Simulation summary

With the Boltzmann equation for a metal (r2SCAN, scaled by Ziman's formula, with PBEsol's spin-orbit correction), we obtain for Ti2SnC MAX phase (P63/mmc) (spin-orbit: if heavy) a phonon-limited resistivity at 77 K from the Ziman formula (r2SCAN, including any spin-orbit correction) of 1.43 μΩ cm. Calculations on BiNi$_2$Y$_5$ (I4/mcm) with the Boltzmann equation for a metal (r2SCAN, scaled by Ziman's formula, with PBEsol's spin-orbit correction) yield a phonon-limited resistivity at 77 K from the Ziman formula (r2SCAN, including any spin-orbit correction) of 58.86 μΩ cm. With the Boltzmann equation for a metal (r2SCAN, scaled by Ziman's formula, with PBEsol's spin-orbit correction), we obtain for Ga$_4$Au$_3$Sr (P4/mmm) a phonon-limited resistivity at 77 K from the Ziman formula (r2SCAN, including any spin-orbit correction) of 4.47 μΩ cm. With the Boltzmann equation for a metal (r2SCAN, scaled by Ziman's formula, with PBEsol's spin-orbit correction), we obtain for W3B (Cmcm) a phonon-limited resistivity at 77 K from the Ziman formula (r2SCAN, including any spin-orbit correction) of 9.70 μΩ cm. Calculations on Th2C (R-3m) with the Boltzmann equation for a metal (r2SCAN, scaled by Ziman's formula, with PBEsol's spin-orbit correction) yield a phonon-limited resistivity at 77 K from the Ziman formula (r2SCAN, including any spin-orbit correction) of 9.07 μΩ cm. With the Boltzmann equation for a metal (r2SCAN, scaled by Ziman's formula, with PBEsol's spin-orbit correction), we obtain for Sc$_4$BiTe$_3$ (P-6m2) (spin-orbit: if heavy) a phonon-limited resistivity at 77 K from the Ziman formula (r2SCAN, including any spin-orbit correction) of 5.89 μΩ cm. Calculations on PtNb$_2$Te$_6$ (C2/m) (spin-orbit: if heavy) with the Boltzmann equation for a metal (r2SCAN, scaled by Ziman's formula, with PBEsol's spin-orbit correction) yield a phonon-limited resistivity at 77 K from the Ziman formula (r2SCAN, including any spin-orbit correction) of 26.68 μΩ cm. Calculations on Rh4Sn3As (Pm) with the Boltzmann equation for a metal (r2SCAN, scaled by Ziman's formula, with PBEsol's spin-orbit correction) yield a phonon-limited resistivity at 77 K from the Ziman formula (r2SCAN, including any spin-orbit correction) of 8.10 μΩ cm. Calculations on InTe (Fm-3m) with the Boltzmann equation for a metal (r2SCAN, scaled by Ziman's formula, with PBEsol's spin-orbit correction) yield a phonon-limited resistivity at 77 K from the Ziman formula (r2SCAN, including any spin-orbit correction) of 5.45 μΩ cm. Calculations on TlSn2Te3 (P-3m1) (spin-orbit: if heavy) with the Boltzmann equation for a metal (r2SCAN, scaled by Ziman's formula, with PBEsol's spin-orbit correction) yield a phonon-limited resistivity at 77 K from the Ziman formula (r2SCAN, including any spin-orbit correction) of 26.89 μΩ cm. Calculations on ZnY$_2$Te (Cmcm) with the Boltzmann equation for a metal (r2SCAN, scaled by Ziman's formula, with PBEsol's spin-orbit correction) yield a phonon-limited resistivity at 77 K from the Ziman formula (r2SCAN, including any spin-orbit correction) of 15.49 μΩ cm. With the Boltzmann equation for a metal (r2SCAN, scaled by Ziman's formula, with PBEsol's spin-orbit correction), we obtain for NbTa$_3$C (C2/m) a phonon-limited resistivity at 77 K from the Ziman formula (r2SCAN, including any spin-orbit correction) of 3.57 μΩ cm. Calculations on Ta3Zn3N (Fd-3m) with the Boltzmann equation for a metal (r2SCAN, scaled by Ziman's formula, with PBEsol's spin-orbit correction) yield a phonon-limited resistivity at 77 K from the Ziman formula (r2SCAN, including any spin-orbit correction) of 56.77 μΩ cm. With the Boltzmann equation for a metal (r2SCAN, scaled by Ziman's formula, with PBEsol's spin-orbit correction), we obtain for Pt$_2$Y$_3$Ca (Pmc2$_1$) a phonon-limited resistivity at 77 K from the Ziman formula (r2SCAN, including any spin-orbit correction) of 52.41 μΩ cm. Calculations on CoThGe$_2$ (Cmcm) with the Boltzmann equation for a metal (r2SCAN, scaled by Ziman's formula, with PBEsol's spin-orbit correction) yield a phonon-limited resistivity at 77 K from the Ziman formula (r2SCAN, including any spin-orbit correction) of 5.31 μΩ cm. With the Boltzmann equation for a metal (r2SCAN, scaled by Ziman's formula, with PBEsol's spin-orbit correction), we obtain for NbCuTe$_2$ (P2$_1$/m) a phonon-limited resistivity at 77 K from the Ziman formula (r2SCAN, including any spin-orbit correction) of 24.49 μΩ cm. With the Boltzmann equation for a metal (r2SCAN, scaled by Ziman's formula, with PBEsol's spin-orbit correction), we obtain for Ga$_3$PtLa (I4mm) a phonon-limited resistivity at 77 K from the Ziman formula (r2SCAN, including any spin-orbit correction) of 5.43 μΩ cm. Calculations on Bi$_3$Sc$_4$Se (R-3m) (spin-orbit: if heavy) with the Boltzmann equation for a metal (r2SCAN, scaled by Ziman's formula, with PBEsol's spin-orbit correction) yield a phonon-limited resistivity at 77 K from the Ziman formula (r2SCAN, including any spin-orbit correction) of 10.13 μΩ cm. With the Boltzmann equation for a metal (r2SCAN, scaled by Ziman's formula, with PBEsol's spin-orbit correction), we obtain for V$_2$Ta$_3$B$_6$ (Cmmm) a phonon-limited resistivity at 77 K from the Ziman formula (r2SCAN, including any spin-orbit correction) of 1.01 μΩ cm. Calculations on Rh$_4$GeSb$_3$ (Pm) with the Boltzmann equation for a metal (r2SCAN, scaled by Ziman's formula, with PBEsol's spin-orbit correction) yield a phonon-limited resistivity at 77 K from the Ziman formula (r2SCAN, including any spin-orbit correction) of 7.76 μΩ cm. With the Boltzmann equation for a metal (r2SCAN, scaled by Ziman's formula, with PBEsol's spin-orbit correction), we obtain for Zr$_2$Y$_3$Sb$_3$ (P6$_3$/mcm) a phonon-limited resistivity at 77 K from the Ziman formula (r2SCAN, including any spin-orbit correction) of 4.91 μΩ cm. Calculations on Nb$_2$HfC$_2$ (R-3m) (spin-orbit: if heavy) with the Boltzmann equation for a metal (r2SCAN, scaled by Ziman's formula, with PBEsol's spin-orbit correction) yield a phonon-limited resistivity at 77 K from the Ziman formula (r2SCAN, including any spin-orbit correction) of 1.63 μΩ cm. Calculations on Zr4WN4 (I4/m) with the Boltzmann equation for a metal (r2SCAN, scaled by Ziman's formula, with PBEsol's spin-orbit correction) yield a phonon-limited resistivity at 77 K from the Ziman formula (r2SCAN, including any spin-orbit correction) of 4.08 μΩ cm. Calculations on ordered Hf$_{0.75}$Zr$_{0.25}$N (Pm-3m) (spin-orbit: if heavy) with the Boltzmann equation for a metal (r2SCAN, scaled by Ziman's formula, with PBEsol's spin-orbit correction) yield a phonon-limited resistivity at 77 K from the Ziman formula (r2SCAN, including any spin-orbit correction) of 2.05 μΩ cm.